formula; case; theory; remark; result
N inserted interstitially at a Σ3 symmetric tilt grain boundary in BCC Mo (boundary plane (111), tilt axis [1-10]); one N atom per 0.17 nm² of boundary, pulled along its normal at 0 K with the lateral lattice held, 30-site bicrystal 4.5 Å across at its narrowest with boundaries 14 Å apart, strain counted from the clean bicrystal's length, tension positive; PBEsol; a rearranged structure's, as it has already given way in part; "normal stress (at 15% strain) 31.0 GPa; normal stress (at 18% strain) 34.5 GPa; normal stress (at 21% strain) 37.1 GPa"
Σ3 (111)[1-10] symmetric tilt grain boundary in bcc W; pulled along its normal at 0 K with the lateral lattice held, 30-site bicrystal 4.5 Å across at its narrowest with boundaries 14 Å apart, 450 eV cutoff, strain counted from the clean bicrystal's length, tension positive; r2SCAN; -; "normal stress (at 0% strain) -0.4 GPa; normal stress (at 3% strain) 10.9 GPa; normal stress (at 6% strain) 20.7 GPa; normal stress (at 9% strain) 28.8 GPa; normal stress (at 12% strain) 34.5 GPa; normal stress (at 15% strain) 38.9 GPa"
substitutionally Ga-doped Σ5 (310)[001] symmetric tilt GB in fcc Ag; one Ga atom per 0.27 nm² of boundary, pulled along its normal at 0 K with the lateral lattice held, 40-site bicrystal 4.1 Å across at its narrowest with boundaries 13 Å apart, strain counted from the clean bicrystal's length, tension positive; r2SCAN; -; "normal stress (at 0% strain) 1.0 GPa; normal stress (at 3% strain) 3.9 GPa; normal stress (at 6% strain) 6.2 GPa; normal stress (at 9% strain) 8.1 GPa; normal stress (at 12% strain) 9.5 GPa; normal stress (at 13.5% strain) 9.9 GPa"
perfect crystal of fcc Rh; pulled normal to (111) at 0 K with the lateral lattice held and no shear, in its smallest cell, which allows no slip, tension positive; r2SCAN; -; "normal stress (at 0% strain) 0.0 GPa; normal stress (at 3% strain) 14.3 GPa; normal stress (at 6% strain) 24.8 GPa; normal stress (at 9% strain) 32.0 GPa; normal stress (at 12% strain) 36.8 GPa; normal stress (at 15% strain) 39.6 GPa"
Tl substituting for Au at the Σ7 (321)[-111] symmetric tilt grain boundary in fcc Au; one Tl atom per 0.32 nm² of boundary, pulled along its normal at 0 K with the lateral lattice held, 44-site bicrystal 5.1 Å across at its narrowest with boundaries 12 Å apart, strain counted from the clean bicrystal's length, tension positive; PBEsol; -; "normal stress (at 0% strain) -2.4 GPa; normal stress (at 3% strain) 3.0 GPa; normal stress (at 6% strain) 6.2 GPa"
Pb substituting for Cu at the Σ5 (310)[001] symmetric tilt grain boundary in fcc Cu; one Pb atom per 0.20 nm² of boundary, pulled along its normal at 0 K with the lateral lattice held, 40-site bicrystal 3.6 Å across at its narrowest with boundaries 12 Å apart, strain counted from the clean bicrystal's length, tension positive; RPBE; -; "normal stress (at 18% strain) 8.8 GPa; normal stress (at 19.5% strain) 9.0 GPa; normal stress (at 20.25% strain) 8.9 GPa; normal stress (at 21% strain) 6.6 GPa"
perfect crystal of CsCl-type NiAl; pulled normal to (111) at 0 K with the lateral lattice held and no shear, in its smallest cell, which allows no slip, tension positive; RPBE; -; "normal stress (at 30% strain) 23.2 GPa; normal stress (at 33% strain) 23.0 GPa"
perfect crystal of C11b WSi2; pulled normal to (101) at 0 K with the lateral lattice held and no shear, in its smallest cell, which allows no slip, tension positive; r2SCAN; -; "normal stress (at 18% strain) 44.0 GPa; normal stress (at 21% strain) 45.2 GPa; normal stress (at 24% strain) 45.6 GPa; normal stress (at 24.75% strain) 45.5 GPa; normal stress (at 25.5% strain) 45.3 GPa; normal stress (at 27% strain) 44.7 GPa"
perfect crystal of hcp Ru; pulled normal to (10-12) at 0 K with the lateral lattice held and no shear, in its smallest cell, which allows no slip, tension positive; PBEsol; -; "normal stress (at 14.25% strain) 42.6 GPa; normal stress (at 15% strain) 42.2 GPa; normal stress (at 18% strain) 40.5 GPa; normal stress (at 21% strain) 39.8 GPa"
Hg substituting for Al at the Σ5 (210)[001] symmetric tilt grain boundary in fcc Al; one Hg atom per 0.18 nm² of boundary, pulled along its normal at 0 K with the lateral lattice held, 32-site bicrystal 4.0 Å across at its narrowest with boundaries 15 Å apart, strain counted from the clean bicrystal's length, tension positive; r2SCAN; -; "normal stress (at 0% strain) -3.3 GPa; normal stress (at 3% strain) 0.5 GPa; normal stress (at 6% strain) 3.3 GPa; normal stress (at 9% strain) 5.4 GPa; normal stress (at 10.5% strain) 6.2 GPa; normal stress (at 11.25% strain) 6.6 GPa"
perfect crystal of CsCl-type IrAl; pulled normal to (111) at 0 K with the lateral lattice held and no shear, in its smallest cell, which allows no slip, tension positive; PBEsol; -; "normal stress (at 0% strain) 0.0 GPa; normal stress (at 3% strain) 11.1 GPa; normal stress (at 6% strain) 19.0 GPa; normal stress (at 9% strain) 24.6 GPa; normal stress (at 12% strain) 28.7 GPa; normal stress (at 15% strain) 31.6 GPa"